K3VO(CO3)(O2)2 (Cm) | r2SCAN (remark: signs depend on the cell's orientation) | piezoelectric stress coefficient (e31) 0.02 C/m² | piezoelectric stress coefficient (e32) -0.09 C/m² | piezoelectric stress coefficient (e33) 0.12 C/m² | piezoelectric stress coefficient (e35) 0.06 C/m²
magnesium gallium fluoride (MgGaF5) (C2221) | r2SCAN (remark: signs depend on the cell's orientation) | piezoelectric stress coefficient (e14) -0.20 C/m² | piezoelectric stress coefficient (e25) 0.53 C/m² | piezoelectric stress coefficient (e36) 0.12 C/m²
BaLaMnNbO6 (P1) | r²SCAN+U and HSE06 (remark: signs depend on the cell's orientation) | piezoelectric stress coefficient (e21) -0.02 C/m² | piezoelectric stress coefficient (e22) 1.10 C/m² | piezoelectric stress coefficient (e23) 0.36 C/m² | piezoelectric stress coefficient (e24) -0.13 C/m² | piezoelectric stress coefficient (e25) 0.03 C/m² | piezoelectric stress coefficient (e26) 0.07 C/m²
SrSi7N10 (Pc) | r2SCAN (remark: signs depend on the cell's orientation) | piezoelectric stress coefficient (e11) 0.21 C/m² | piezoelectric stress coefficient (e12) 0.49 C/m² | piezoelectric stress coefficient (e13) 0.35 C/m² | piezoelectric stress coefficient (e15) 0.25 C/m² | piezoelectric stress coefficient (e24) 0.08 C/m² | piezoelectric stress coefficient (e26) 0.04 C/m²
KLaSiSe4 (P21) | r²SCAN+rVV10 and r²SCAN (remark: signs depend on the cell's orientation) | piezoelectric stress coefficient (e34) -0.04 C/m² | piezoelectric stress coefficient (e36) 0.04 C/m²
yttrium manganese aluminum sulfide (Y3MnAlS7) (P63) | r²SCAN and HSE06 (remark: signs depend on the cell's orientation) | piezoelectric stress coefficient (e14) 0.04 C/m² | piezoelectric stress coefficient (e15) 0.00 C/m² | piezoelectric stress coefficient (e31) -0.16 C/m² | piezoelectric stress coefficient (e33) -1.14 C/m²
FeSeS (Pmn21) | r2SCAN (remark: signs depend on the cell's orientation) | piezoelectric stress coefficient (e15) 0.08 C/m² | piezoelectric stress coefficient (e24) -0.11 C/m² | piezoelectric stress coefficient (e31) 0.32 C/m² | piezoelectric stress coefficient (e32) 0.10 C/m² | piezoelectric stress coefficient (e33) 0.12 C/m²
AsSeS (P21) | r²SCAN+rVV10 and r²SCAN (remark: signs depend on the cell's orientation) | piezoelectric stress coefficient (e34) 0.03 C/m² | piezoelectric stress coefficient (e36) -0.06 C/m²
ordered Hg0.25Cd0.75S (Pmn21) | r²SCAN+rVV10 and r²SCAN (remark: signs depend on the cell's orientation) | piezoelectric stress coefficient (e15) -0.26 C/m² | piezoelectric stress coefficient (e24) -0.25 C/m² | piezoelectric stress coefficient (e31) -0.31 C/m² | piezoelectric stress coefficient (e32) -0.31 C/m² | piezoelectric stress coefficient (e33) 0.54 C/m²
Be3Mn4Si3O12Se (P-43n) | r²SCAN+U and HSE06 (remark: signs depend on the cell's orientation) | piezoelectric stress coefficient (e14) 0.19 C/m²
barium calcium zinc arsenide (BaCaZnAs2) (Cmc21) | r²SCAN+rVV10 and r²SCAN (remark: signs depend on the cell's orientation) | piezoelectric stress coefficient (e15) 0.18 C/m² | piezoelectric stress coefficient (e24) 0.34 C/m² | piezoelectric stress coefficient (e31) 0.24 C/m² | piezoelectric stress coefficient (e32) 0.68 C/m² | piezoelectric stress coefficient (e33) -1.02 C/m²
calcium lanthanum gallium sulfide (CaLaGa3S7) (P21) | r2SCAN (remark: signs depend on the cell's orientation) | piezoelectric stress coefficient (e34) -0.15 C/m² | piezoelectric stress coefficient (e36) 0.53 C/m²
lanthanum beryllium chromium sulfide (La3BeCrS7) (P63) | r²SCAN and HSE06 (remark: signs depend on the cell's orientation) | piezoelectric stress coefficient (e14) -0.14 C/m² | piezoelectric stress coefficient (e15) 0.15 C/m² | piezoelectric stress coefficient (e31) 0.04 C/m² | piezoelectric stress coefficient (e33) -1.15 C/m²
Ag2SiS3 (Cmc21) | r2SCAN (remark: signs depend on the cell's orientation) | piezoelectric stress coefficient (e15) -0.23 C/m² | piezoelectric stress coefficient (e24) -0.23 C/m² | piezoelectric stress coefficient (e31) -0.21 C/m² | piezoelectric stress coefficient (e32) -0.12 C/m² | piezoelectric stress coefficient (e33) 0.04 C/m²
magnesium indium tantalum nitride (Mg2InTaN4) (I-42m) | r2SCAN (remark: signs depend on the cell's orientation) | piezoelectric stress coefficient (e14) -0.34 C/m² | piezoelectric stress coefficient (e36) -0.42 C/m²
Bi3GaS6 (Cmc21) | r²SCAN+rVV10 and r²SCAN (remark: signs depend on the cell's orientation) | piezoelectric stress coefficient (e15) -1.43 C/m² | piezoelectric stress coefficient (e24) -0.86 C/m² | piezoelectric stress coefficient (e31) -1.10 C/m² | piezoelectric stress coefficient (e32) -1.14 C/m² | piezoelectric stress coefficient (e33) 0.55 C/m²
Cu2SiS3 (Imm2) | r2SCAN (remark: signs depend on the cell's orientation) | piezoelectric stress coefficient (e15) 0.20 C/m² | piezoelectric stress coefficient (e24) 0.09 C/m² | piezoelectric stress coefficient (e31) 0.27 C/m² | piezoelectric stress coefficient (e32) 0.12 C/m² | piezoelectric stress coefficient (e33) 0.05 C/m²
strontium copper iridium oxide (SrCuIrO6) (C2) | r²SCAN and HSE06 (remark: signs depend on the cell's orientation) | piezoelectric stress coefficient (e14) -0.07 C/m² | piezoelectric stress coefficient (e16) 0.12 C/m² | piezoelectric stress coefficient (e21) -0.43 C/m² | piezoelectric stress coefficient (e22) 0.05 C/m² | piezoelectric stress coefficient (e23) 0.19 C/m² | piezoelectric stress coefficient (e25) 0.33 C/m²
AsS5F (P1) | r²SCAN+rVV10 and r²SCAN (remark: signs depend on the cell's orientation) | piezoelectric stress coefficient (e31) 0.01 C/m² | piezoelectric stress coefficient (e32) 0.03 C/m² | piezoelectric stress coefficient (e33) -0.11 C/m² | piezoelectric stress coefficient (e34) -0.01 C/m² | piezoelectric stress coefficient (e35) -0.01 C/m² | piezoelectric stress coefficient (e36) -0.02 C/m²
Ag2CdSiTe2Se2 (C2) | r²SCAN+rVV10 and r²SCAN (remark: signs depend on the cell's orientation) | piezoelectric stress coefficient (e14) -0.11 C/m² | piezoelectric stress coefficient (e16) 0.17 C/m² | piezoelectric stress coefficient (e21) 0.14 C/m² | piezoelectric stress coefficient (e22) 0.00 C/m² | piezoelectric stress coefficient (e23) -0.17 C/m² | piezoelectric stress coefficient (e25) -0.11 C/m²
thallium sulfide (Tl2S5) (P212121) | r²SCAN+rVV10 and r²SCAN (remark: signs depend on the cell's orientation) | piezoelectric stress coefficient (e14) -0.16 C/m² | piezoelectric stress coefficient (e25) 0.04 C/m² | piezoelectric stress coefficient (e36) 0.05 C/m²
bismuth molybdenum oxide (Bi14Mo5O36) (C2) | r2SCAN (remark: signs depend on the cell's orientation) | piezoelectric stress coefficient (e34) -0.10 C/m² | piezoelectric stress coefficient (e36) -0.02 C/m²
magnesium phosphide (MgP2) (Pna21) | r2SCAN (remark: signs depend on the cell's orientation) | piezoelectric stress coefficient (e15) -0.11 C/m² | piezoelectric stress coefficient (e24) 0.09 C/m² | piezoelectric stress coefficient (e31) -0.12 C/m² | piezoelectric stress coefficient (e32) 0.00 C/m² | piezoelectric stress coefficient (e33) -0.04 C/m²
magnesium aluminum selenide (MgAl2Se4) (I-42m) | r²SCAN+rVV10 and r²SCAN (remark: signs depend on the cell's orientation) | piezoelectric stress coefficient (e14) -0.17 C/m² | piezoelectric stress coefficient (e36) -0.18 C/m²